Computed values

Calculations on Te2As2S (space group C2/m) with DFT-PBE (remark: doubtful: the gap is so narrow that the bands may be crossed or inverted) yield a calculated Eg (direct) of 0.309 eV.